Simulation summary

Crystal	Space group	Case	Functional	Remark	Result	experimental value
Ga2InO6Sc	P-3m1, No. 164	point defect Sc_i^{0}, supercell size: 30 atoms	HSE06	-	calculated maximum gap around the Fermi energy 2.741 eV; calculated highest occupied to lowest unoccupied eigenvalue gap 0.000 eV	-
WMoSTe3	C2/m	sheet, 2 layers	LDA	-	cleaving energy 0.22 J/m2	-
Ga2AlAs3	Pm	Te substituting for As (site 5 of 6), 1 in 12	PBE	-	calculated maximum gap around the Fermi energy 0.457 eV; calculated highest occupied to lowest unoccupied eigenvalue gap 0.000 eV	-
tungsten sulfide selenide	C2/m, No. 12	two-dimensional structure, N = 3 layers	SevenNet-0+D3(BJ) (machine-learned potential)	-	cleaving energy 0.53 J/m2	-
indium metal	Fm-3m, No. 225	(111) surface, 10.7 Å thick	PBE	doubtful: it includes the strain energy of another functional's geometry	surface energy per unit area 0.27 J/m2	In (I4/mmm): mean surface energy = 0.674 J/m² (high temperature, near melting point)
CdNiS2	P3m1, No. 156	-	PBE	-	compression modulus 60 GPa	-
anticotunnite sodium monosulfide	-	(010) surface, 10.8 Å thick	HSE06	-	ionisation energy 4.76 eV	-
As3Au2K10P	P3m1, No. 156	-	revPBE	-	mixing enthalpy with respect to P63/mmc K5AuAs2 and P63/mmc K5AuP2 -0.090 meV/atom; m_h* (harmonic average over directions) 2.348 m₀	-
La4O12Ti3	R-3, No. 148	point defect V_La^{0} (6-fold site), vs. pure elements, 38 atoms/cell	SevenNet-0+D3(BJ) (machine-learned potential)	-	E_f 12.82 eV	-
ordered CdSe0.25Te0.75	R3m, No. 160	(11-20) surface, 6.9 Å thick	PET-MAD-S 1.6 (machine-learned potential)	-	surface energy per unit area 0.31 J/m2	-
rock-salt TaC	Fm-3m	neutral C vacancy, 32-atom cell, C-rich	PBE	-	E_f 0.63 eV	-
LiO2Ti	-	(001) surface slab, film thickness ~8 Å	PBEsol	-	E_vac − E_F 2.43 eV	-
C4Ge2Si5Sn	P1, No. 1	point defect V_Ge^{0} (next to 4 Si), supercell size: 24 atoms	PBEsol	-	density of states N(E) averaged over approximately E_F ± 0.4 eV 0.133 states/eV per atom	-
LiNaNbO6Ta	R3, No. 146	-	SevenNet-l3i5 (machine-learned potential)	-	θ_D from elastic constants 422.1 K	-
niobium monophosphide	I41md, No. 109	(110) surface, 8.2 Å thick	PBE	-	electron affinity χ 3.91 eV	-
ordered Hf0.5Zr0.5Si	Pmc21, No. 26	(010) surface, 15.9 Å thick	PBE	-	mean NN distance 2.583 Å; slab thickness between the outermost nuclei 14.80 Å; shortest interatomic distance 2.425 Å	-
rhombohedral trinickel disulphide	-	point defect Cl_S, doped with 12.5% chlorine and biaxially strained by -3% in the (0001) plane	PBE	-	density of states N(E) averaged over approximately E_F ± 0.4 eV 0.562 states/eV per atom	-
AlO6ScY2	R3, No. 146	-	r2SCAN	-	m_h* (harmonic average over directions) 1.148 m₀	-
ordered Zr0.75Ti0.25N	Pm-3m, No. 221	point defect Ti_Zr^{0}, supercell size: 32 atoms	r2SCAN	-	density of states N(E) averaged over approximately E_F ± 0.4 eV 0.387 states/eV per atom	-
ordered In0.5Al0.5N	Cm, No. 8	-	r2SCAN	-	calculated smallest direct gap 1.639 eV	In0.5Al0.5N (alloy, wurtzite, P63mc): optical gap = 2.56 eV (film, sputtered on sapphire, degenerate n-type 10^20-10^21 cm-3, Burstein-Moss shifted)
SrSbSe2F	P4/nmm	sheet, 1 layer	PBE+D3(BJ)	-	electron affinity χ 4.76 eV	-
Cr3Se4	C2/m	(001) surface, 11.2 Å film	LDA	-	magnetic moment per atom 1.36 μ_B/atom	-
wurtzite zinc telluride	-	-	PBE	-	formation enthalpy -0.46 eV atom⁻¹	ZnTe (F-43m): formation enthalpy = -30 kcal/mol (298 K)
InO6Y3	Pc, No. 7	-	MACE-MPA-0 (machine-learned potential)	-	formation enthalpy -3.15 eV atom⁻¹	-